Computed values

We ran r²SCAN on a Ga atom (with a share of the trapped electrons; neighbours O at 1.89, 1.93 and 1.98 Å; nearest metal In at 2.60 Å; 2.78 Å from the defect) at interstitial H (charge -1; as a hydroxyl; nearest metals Zn at 2.3 Å, Zn at 2.4 Å, Zn at 2.6 Å, Ga at 2.8 Å and Ga at 3.5 Å) in amorphous In-Ga-Zn-O (In:Ga:Zn = 1:2:1) (remark: not checked against measurements; a learned potential made the glass; metals trap two of the electrons, and in HSE06 such forms are almost never as stable as charge +1; includes a lasting rearrangement of the glass; without the cell's charged background, about 0.2 eV higher per unit of positive charge; with the core hole its sign may differ) and found that its Ga 1s binding energy shift in the initial-state approximation, relative to the Ga mean in the pristine film is 0.43 eV and its Ga 1s binding energy shift in the initial-state approximation, relative to the same atom without the defect is 0.02 eV.
We ran r²SCAN on a Ga atom (bonded to 4 O; 3.24 Å from the defect) at an O vacancy with one H 4.2 Å away (charge -1; as H on metal; the missing O was bonded to 2 In, 1 Ga and 1 Zn; the metals nearest to the vacant site are In at 1.6 Å, In at 2.0 Å, Zn at 2.2 Å, Ga at 3.3 Å and Ga at 3.4 Å) in amorphous InGaZnO4 (remark: not checked against measurements; a learned potential made the glass; metals trap two of the electrons, and in HSE06 such forms are almost never as stable as charge +1; without the cell's charged background, about 0.2 eV higher per unit of positive charge; with the core hole its sign may differ) and found that its Ga 1s binding energy shift in the initial-state approximation, relative to the Ga mean in the pristine film is -0.10 eV and its Ga 1s binding energy shift in the initial-state approximation, relative to the same atom without the defect is 0.16 eV.
When a Ga atom (with a share of the trapped electrons; neighbours O at 1.87, 1.94 and 2.11 Å; nearest metal Zn at 2.33 Å; 1.09 Å from the defect) at an O vacancy with one H 3.9 Å away (charge -1; as H on metal; the missing O was bonded to 2 In and 1 Zn; the metals nearest to the vacant site are Ga at 1.1 Å, Zn at 1.8 Å, Zn at 2.0 Å, In at 3.3 Å and Zn at 3.4 Å) in amorphous In-Ga-Zn-O (In:Ga:Zn = 3:1:1) is calculated with r²SCAN (remark: not checked against measurements; a learned potential made the glass; it may ionize in a larger cell; metals trap two of the electrons, and in HSE06 such forms are almost never as stable as charge +1; without the cell's charged background, about 0.2 eV higher per unit of positive charge; with the core hole its sign may differ), the Ga 1s binding energy shift in the initial-state approximation, relative to the Ga mean in the pristine film is 0.19 eV and the Ga 1s binding energy shift in the initial-state approximation, relative to the same atom without the defect is 0.23 eV.
When a Ga atom (bonded to 4 O; 3.79 Å from the defect) at interstitial H (charge +1; as a hydroxyl; nearest metals Ga at 2.3 Å, Ga at 2.6 Å, Ga at 2.7 Å, Ga at 3.1 Å and Ga at 3.3 Å) in a-Ga-Zn-O (cation ratio Ga:Zn = 2:1) is calculated with r²SCAN (remark: not checked against measurements; a learned potential made the glass; includes a lasting rearrangement of the glass; without the cell's charged background, about 0.2 eV higher per unit of positive charge; with the core hole its sign may differ), the Ga 1s binding energy shift in the initial-state approximation, relative to the Ga mean in the pristine film is 0.41 eV and the Ga 1s binding energy shift in the initial-state approximation, relative to the same atom without the defect is -0.03 eV.
When a Ga atom (bonded to 4 O; 1.93 Å from the defect) at an O vacancy (charge 0; the missing O was bonded to 3 Ga; nearest metals Ga at 1.5 Å, Ga at 1.7 Å, Ga at 1.9 Å, Ga at 3.6 Å and Ga at 3.6 Å) in a-In-Ga-O (cation ratio In:Ga = 1:5) is calculated with r²SCAN (remark: not checked against measurements; a learned potential made the glass; with the core hole its sign may differ), the Ga 1s binding energy shift in the initial-state approximation, relative to the Ga mean in the pristine film is 0.24 eV and the Ga 1s binding energy shift in the initial-state approximation, relative to the same atom without the defect is 0.22 eV.
When a Ga atom (bonded to 4 O; 3.91 Å from the defect) at interstitial H (charge -1; as H on metal; nearest metals Ga at 1.6 Å, Ga at 2.3 Å, Ga at 2.6 Å, Ga at 3.0 Å and Ga at 3.2 Å) in amorphous Ga-Zn oxide (Ga:Zn = 5:1) is calculated with r²SCAN (remark: not checked against measurements; a learned potential made the glass; usually not the lowest form at this charge; without the cell's charged background, about 0.2 eV higher per unit of positive charge; with the core hole its sign may differ), the Ga 1s binding energy shift in the initial-state approximation, relative to the Ga mean in the pristine film is 0.24 eV and the Ga 1s binding energy shift in the initial-state approximation, relative to the same atom without the defect is 0.08 eV.
We ran r²SCAN on a Ga atom (bonded to 5 O; 2.45 Å from the defect) at an O vacancy holding two H (charge +2; as one H on metal and a hydroxyl; the missing O was bonded to 1 In, 1 Ga and 2 Zn; nearest metals Zn at 1.9 Å, Zn at 2.0 Å, Ga at 2.2 Å, In at 2.4 Å and Ga at 3.5 Å) in amorphous In-Ga-Zn-O (In:Ga:Zn = 1:4:1) (remark: not checked against measurements; a learned potential made the glass; the structure isn't a minimum in HSE06; without the cell's charged background, about 0.2 eV higher per unit of positive charge; with the core hole its sign may differ) and found that its Ga 1s binding energy shift in the initial-state approximation, relative to the Ga mean in the pristine film is 0.38 eV and its Ga 1s binding energy shift in the initial-state approximation, relative to the same atom without the defect is 0.01 eV.
We ran r²SCAN on a Ga atom (bonded to 4 O; 3.87 Å from the defect) at interstitial H (charge -1; as H on metal; nearest metals Ga at 1.6 Å, Ga at 1.9 Å, Ga at 2.9 Å, Ga at 3.0 Å and Ga at 3.4 Å) in amorphous Ga2O3 (remark: not checked against measurements; a learned potential made the glass; usually not the lowest form at this charge; includes a lasting rearrangement of the glass; without the cell's charged background, about 0.2 eV higher per unit of positive charge; with the core hole its sign may differ) and found that its Ga 1s binding energy shift in the initial-state approximation, relative to the Ga mean in the pristine film is -0.03 eV and its Ga 1s binding energy shift in the initial-state approximation, relative to the same atom without the defect is -0.02 eV.